Computed values

DFT-r2SCAN predicts that Ba on Hf's site next to a vacancy of O in monoclinic HfO2 (P21/c) (on the O site with 3 Hf neighbours at a mean 2.08 Å, net spin 0 μB at charge 0 and 1 μB at charge -1) (remark: the host also self-traps holes; from an extrapolated curve; such barriers missed their lab check, and real ones can be far lower) has a Marcus barrier for valence-band hole capture by the -1 charge state of 1.43 eV.

DD-r2SCAN predicts that As on O's site in monoclinic ZrO2 (P21/c) (on the O site with 3 Zr neighbours at a mean 2.09 Å, net spin 0 μB at charge +3 and 1 μB at charge +2, in a metastable form at charge +3) (remark: it has rearranged away from the named sites; one charge is never the lowest (negative U); other motions may carry the capture; the host also self-traps holes; such barriers missed their lab check, and real ones can be far lower) has a Marcus barrier for valence-band hole capture by the +2 charge state of 0.42 eV.

HISS gives a nearest-neighbor Vac_N–Be_Ga pair in GaN (overall spin moment 0 μB when the defect charge is +2, 1 μB when it is +1) (remark: one charge is never the lowest (negative U); such barriers missed their lab check, and real ones can be far lower) a non-radiative electron-capture barrier by Marcus theory, starting from charge state +2 of 0.46 eV, a classical activation energy for hole capture at charge +1, from the CC diagram of 0.08 eV and a Marcus barrier for valence-band hole capture by the +1 charge state of 0.07 eV.

DD-r2SCAN gives Cd_Ga in beta-Ga2O3 (#12) (Ga site type: 6 × O at mean 2.00 Å, spin polarization 1 μB at q = 0 and 0 μB at q = -1) (remark: the host also self-traps holes; such barriers missed their lab check, and real ones can be far lower) a Marcus barrier for valence-band hole capture by the -1 charge state of 0.07 eV.

HISS predicts that a nearest-neighbor Vac_N–C_N pair in β-Si3N4 (first N site 3-coordinate by Si, mean 1.73 Å, second N site 3-coordinate by Si, mean 1.74 Å, spin-only moments 0 μB (charge 0) and 1 μB (charge -1)) (remark: one vibration describes it poorly; such barriers missed their lab check, and real ones can be far lower) has a non-radiative electron-capture barrier by Marcus theory, starting from charge state 0 of 0.16 eV and a Marcus barrier for valence-band hole capture by the -1 charge state of 1.11 eV.

DFT-r2SCAN gives O_Si in Si (overall spin moment 1 μB when the defect charge is +1, 0 μB when it is 0) (remark: it has rearranged away from the named sites; a lower electronic state was found; one charge would lose its carrier to a band; from an extrapolated curve; such barriers missed their lab check, and real ones can be far lower) a Marcus barrier for valence-band hole capture by the 0 charge state of 0.13 eV.

DD-r2SCAN predicts that Al on C's site in 4H-SiC (P63mc) (on the hexagonal site of C, net spin 2 μB at charge +1 and 1 μB at charge 0) (remark: the same atoms are lower as another defect; the spin is unsure; such barriers missed their lab check, and real ones can be far lower) has a non-radiative electron-capture barrier by Marcus theory, starting from charge state +1 of 1.73 eV and a Marcus barrier for valence-band hole capture by the 0 charge state of 0.77 eV.